FeCl2 in P63/mmc / r2SCAN+rVV10 / computed band gap 0.14 eV
MnFe$_2$Ir$_3$ in P$\bar{3}$m1 / r2SCAN / mean atomic volume 13.6 Å3/atom
LaMn$_3$Rh$_4$O$_{12}$ in Im$\bar{3}$ / r2SCAN+U / magnetization M 0.00 μB per atom
PaMn$_2$P$_2$ in I4/mmm / r2SCAN / modulus of rigidity (G) 65.1 GPa / elastic modulus 170 GPa
Li2GeC3Br4 in P3m1 / HSE06 / computed band gap 0.00 eV
Sr$_2$ZrCl$_8$ in C2/c / r2SCAN+rVV10 / mean atomic volume 27.2 Å3/atom
MnBr in C2/m / r2SCAN+U+rVV10 / mean atomic volume 25.6 Å3/atom
RbOH·3H2O in Amm2 / r2SCAN+rVV10 / computed band gap 5.37 eV
WOCl3 in P-1 / r2SCAN+rVV10 / bulk modulus B$_0$ 22 GPa
CuReO$_4$ in I$\bar{4}$ / HSE06 / computed direct gap E$_g$^dir 2.76 eV
MnO in Cccm / r2SCAN+U / magnetization M 0.00 μB per atom
FePd$_2$Te$_2$ in P2$_1$/m / r2SCAN / maximum on-site magnetic moment 3.06 μ_B / saturation magnetisation μ_0M_s 0.35 T / magnitude of the spin polarization at the Fermi level 0.0 % / ferromagnetic stabilization energy relative to the lowest competing magnetic order 7 meV per magnetic atom